Computed values

| Compound | Space group | Theory | 6p orbital population per At atom (occupied states) | Barycentre of the filled part of the At 6p band referenced to the valence band edge Ev [eV] |
|---|---|---|---|---|
| Cd2SbAt | I-42d | r2SCAN+rVV10 | 5.6 | -2.66 |